## La8O8STe3 in P4/mmm, on the lattice of Lu8O8STe3
PBEsol results
average nearest-neighbor distance ⟨dNN⟩: 2.441 Å
La-site bond length averaged over the 4 nearest neighbours: 2.257 Å

## monoclinic CdSnO3 in C2/m, -3% biaxial strain in the (001) plane, other dimensions held
r2SCAN results
average nearest-neighbor distance ⟨dNN⟩: 2.045 Å
shortest center-to-vertex distance in the Sn coordination polyhedron: 1.964 Å
maximum first-shell bond length around tin: 2.098 Å